{"formula": "C4H6", "sg": "No. 12", "case": "under biaxial strain of -2.25% in the (001) plane, other dimensions fixed", "xc": "r²SCAN+D3(BJ)", "mean distance to the nearest neighbour [Å]": 1.115, "shortest distance from H to its first shell of neighbours [Å]": 1.091, "longest distance from H to its first shell of neighbours [Å]": 1.093}
{"formula": "Pd5Sn", "sg": "No. 59", "case": "at the lattice parameters of Pd5Al", "xc": "DFT (r2SCAN)", "mean distance to the nearest neighbour [Å]": 2.733, "mean distance from the Sn site to its 12 nearest neighbours [Å]": 2.747}
{"formula": "Ba2MnZnO2SeS", "sg": "P3m1", "case": "on the lattice of Sr2MnZnO2SeS", "xc": "hybrid DFT (HSE06)", "mean distance to the nearest neighbour [Å]": 2.178, "mean distance from the Ba site to its 3 nearest neighbours [Å]": 2.463}
{"formula": "V2MoO8", "sg": "No. 35", "case": "under biaxial strain of +2% in the (010) plane, other dimensions fixed", "xc": "DFT (r2SCAN)", "mean distance to the nearest neighbour [Å]": 1.738, "shortest distance from V to its first shell of neighbours [Å]": 1.596, "longest distance from V to its first shell of neighbours [Å]": 1.991}
{"formula": "Sn2ZrS6", "case": "2D sheet", "xc": "DFT (r2SCAN)", "mean distance to the nearest neighbour [Å]": 2.565, "height between the outermost atoms [Å]": 2.942, "lattice constant a [Å]": 3.672, "lattice constant b [Å]": 19.22, "mean distance from the Zr site to its 6 nearest neighbours [Å]": 2.584}
{"formula": "Sr2FeO4", "sg": "No. 139", "case": "moments alternating up-down-up-down", "xc": "DFT (PBEsol)", "mean distance to the nearest neighbour [Å]": 2.071}
{"formula": "In2AgAu3Sn3", "sg": "No. 156", "case": "under +2.25% shear between [11-20] and [0001]", "xc": "DFT (r2SCAN)", "mean distance to the nearest neighbour [Å]": 2.806, "shortest distance from In to its first shell of neighbours [Å]": 2.762, "longest distance from In to its first shell of neighbours [Å]": 2.921}
{"formula": "silicon diphosphide (SiP2)", "sg": "No. 205", "case": "at the lattice parameters of GeP2", "xc": "DFT (r2SCAN)", "mean distance to the nearest neighbour [Å]": 2.288, "mean distance from the Si site to its 6 nearest neighbours [Å]": 2.512}
{"formula": "SrRu2Ga5", "sg": "Immm", "case": "+3% shear strain between [010] and [100]", "xc": "DFT (r2SCAN)", "mean distance to the nearest neighbour [Å]": 2.558, "shortest distance from Sr to its first shell of neighbours [Å]": 3.293, "longest distance from Sr to its first shell of neighbours [Å]": 3.981}
{"formula": "1T-Li2NiO2", "case": "UUD spin structure", "xc": "DFT (PBEsol)", "mean distance to the nearest neighbour [Å]": 1.935}
{"formula": "Ir7Ni3", "sg": "C2/m", "case": "+2.25% biaxial strain in the (001) plane, other dimensions held", "xc": "DFT (PBEsol)", "mean distance to the nearest neighbour [Å]": 2.637, "shortest distance from Ir to its first shell of neighbours [Å]": 2.633, "longest distance from Ir to its first shell of neighbours [Å]": 2.735}
{"formula": "layered LiCrO2", "sg": "R-3m", "case": "+1.6% uniaxial strain along [0001], other dimensions held", "xc": "DFT (PBEsol)", "remark": "not the ground state", "mean distance to the nearest neighbour [Å]": 2.031, "shortest distance from Li to its first shell of neighbours [Å]": 2.146, "longest distance from Li to its first shell of neighbours [Å]": 2.146}
{"formula": "SnCd5Se3TeS2", "sg": "No. 8", "case": "under +1.5% shear between [010] and [100]", "xc": "DFT (r2SCAN)", "mean distance to the nearest neighbour [Å]": 2.785, "shortest distance from Sn to its first shell of neighbours [Å]": 2.830, "longest distance from Sn to its first shell of neighbours [Å]": 2.968}
{"formula": "RbPbGeO3F", "sg": "P-6m2", "case": "on the lattice of CsPbGeO3F", "xc": "hybrid DFT (HSE06)", "mean distance to the nearest neighbour [Å]": 2.086, "mean distance from the Rb site to its 6 nearest neighbours [Å]": 3.006}
{"formula": "Cu3AuSn6", "sg": "R-3m", "case": "-3% uniaxial strain along [0001], other dimensions held", "xc": "DFT (r2SCAN)", "mean distance to the nearest neighbour [Å]": 2.683, "shortest distance from Au to its first shell of neighbours [Å]": 2.592, "longest distance from Au to its first shell of neighbours [Å]": 2.872}
{"formula": "Au4InSb3", "sg": "No. 65", "case": "under biaxial strain of +1.5% in the (010) plane, other dimensions fixed", "xc": "DFT (r2SCAN)", "mean distance to the nearest neighbour [Å]": 2.836, "shortest distance from Au to its first shell of neighbours [Å]": 2.831, "longest distance from Au to its first shell of neighbours [Å]": 2.908}
{"formula": "Ir2Ga5", "sg": "No. 15", "case": "uniaxial ε_[010] = -3%, ε_⊥ = 0", "xc": "DFT (r2SCAN)", "mean distance to the nearest neighbour [Å]": 2.489, "shortest distance from Ga to its first shell of neighbours [Å]": 2.455, "longest distance from Ga to its first shell of neighbours [Å]": 3.038}
{"formula": "CoMn2VO6", "sg": "No. 1", "case": "at the lattice parameters of CoMn2NbO6", "xc": "DFT (PBEsol)", "mean distance to the nearest neighbour [Å]": 1.886, "mean distance from the V site to its 6 nearest neighbours [Å]": 1.962}
{"formula": "Al5P4Sb", "sg": "No. 160", "case": "uniaxial ε_[0001] = +1.5%, ε_⊥ = 0", "xc": "hybrid DFT (HSE06)", "mean distance to the nearest neighbour [Å]": 2.411, "shortest distance from P to its first shell of neighbours [Å]": 2.385, "longest distance from P to its first shell of neighbours [Å]": 2.414}
{"formula": "Ba3SiBr2", "sg": "No. 71", "case": "at the lattice parameters of Ba3SiCl2", "xc": "DFT (r2SCAN)", "mean distance to the nearest neighbour [Å]": 3.245, "mean distance from the Br site to its 6 nearest neighbours [Å]": 3.358}
{"formula": "AlBiO3", "sg": "No. 12", "case": "at the lattice parameters of ScBiO3", "xc": "hybrid DFT (HSE06)", "mean distance to the nearest neighbour [Å]": 1.895, "mean distance from the Al site to its 6 nearest neighbours [Å]": 2.041}
{"formula": "BaGe3O4", "sg": "P-62c", "case": "on the lattice of BaSn3O4", "xc": "DFT (r2SCAN)", "mean distance to the nearest neighbour [Å]": 2.066, "mean distance from the Ge site to its 3 nearest neighbours [Å]": 1.970}
{"formula": "Nb2Sn3S10", "sg": "No. 12", "case": "under +1.5% shear between [010] and [100]", "xc": "r²SCAN+D3(BJ)", "mean distance to the nearest neighbour [Å]": 2.441, "shortest distance from Nb to its first shell of neighbours [Å]": 2.308, "longest distance from Nb to its first shell of neighbours [Å]": 2.669}
{"formula": "RhCo3Ni2Ga6", "sg": "No. 139", "case": "under biaxial strain of +3% in the (110) plane, other dimensions fixed", "xc": "DFT (r2SCAN)", "mean distance to the nearest neighbour [Å]": 2.556, "shortest distance from Co to its first shell of neighbours [Å]": 2.548, "longest distance from Co to its first shell of neighbours [Å]": 2.586}
{"formula": "Ba3CaTa4Ir4", "sg": "No. 107", "case": "uniaxial ε_[100] = +2.4%, ε_⊥ = 0", "xc": "DFT (r2SCAN)", "mean distance to the nearest neighbour [Å]": 2.892, "shortest distance from Ta to its first shell of neighbours [Å]": 2.574, "longest distance from Ta to its first shell of neighbours [Å]": 2.598}
{"formula": "Na2SiN2", "sg": "No. 12", "case": "at the lattice parameters of Na2CN2", "xc": "DFT (PBEsol)", "mean distance to the nearest neighbour [Å]": 1.828, "mean distance from the Si site to its 2 nearest neighbours [Å]": 1.584}
{"formula": "Magnéli phase V8O15", "case": "uniaxial ε_[010] = +2.25%, ε_⊥ = 0", "xc": "DFT (r2SCAN)", "mean distance to the nearest neighbour [Å]": 1.859, "shortest distance from V to its first shell of neighbours [Å]": 1.732, "longest distance from V to its first shell of neighbours [Å]": 2.154}
{"formula": "C3H9ClSi", "sg": "P21/m", "case": "+5.4% shear strain between [001] and [010]", "xc": "HSE06+D3", "mean distance to the nearest neighbour [Å]": 1.218, "shortest distance from H to its first shell of neighbours [Å]": 1.090, "longest distance from H to its first shell of neighbours [Å]": 1.093}
{"formula": "Cd2TiO4", "sg": "No. 95", "case": "at the lattice parameters of Zn2TiO4", "xc": "DFT (r2SCAN)", "mean distance to the nearest neighbour [Å]": 1.927, "mean distance from the Cd site to its first shell of neighbours [Å]": 2.118}
{"formula": "RhGa2", "sg": "No. 123", "case": "at the lattice parameters of CoGa2", "xc": "DFT (r2SCAN)", "mean distance to the nearest neighbour [Å]": 2.428, "mean distance from the Rh site to its 10 nearest neighbours [Å]": 2.468}
{"formula": "AlGa3Sn4Se4", "sg": "No. 6", "case": "at the lattice parameters of AlGa3Sn4Te4", "xc": "r²SCAN+rVV10", "mean distance to the nearest neighbour [Å]": 2.621, "mean distance from the Se site to its 3 nearest neighbours [Å]": 2.627}
{"formula": "Mg2Hg2S3Se", "sg": "No. 166", "case": "at the lattice parameters of Mg2Sn2S3Se", "xc": "DFT (r2SCAN)", "mean distance to the nearest neighbour [Å]": 2.767, "mean distance from the Hg site to its 6 nearest neighbours [Å]": 2.876}